DFT results

GGA-PBEsol predicts that the band of the rock of CH2 bonded to C and Si (mixed with the rock of CH2 bonded to two C; one mode per cell) at the reacting site after the step O-H* + O-Si(nPr)Cl2* → (O)2Si(nPr)Cl* + HCl (earlier: Si(nPr)Cl3 binds at O-H and loses Cl as HCl) on OH-terminated amorphous SiO2 (4.1 OH nm⁻²) (cell area 1.5 nm²) (remark: not checked against measurements; one small patch, and a learned potential made the glass; the product may have lower forms; less sure, as it couples to atoms that were held; rough, from few k-points) has an infrared intensity (per cell, summed over both in-plane directions) of 140 km/mol.

rev-vdW-DF2 predicts that the band of the antisymmetric Ru-C stretch of CH bonded to two C and Ru (the lower in wavenumber of 2 such; one mode per cell) at the reacting site after the step Ru(EtCp)2 → C14H17Ru* + H* (Ru(EtCp)2 dissociates at a C-H bond of an ethyl's CH3) on adsorbate-free Ir(111) (cell area 1.0 nm²) (remark: not checked against measurements; the product may have lower forms) has an infrared intensity (per cell, field normal to the surface) of 0.4 km/mol.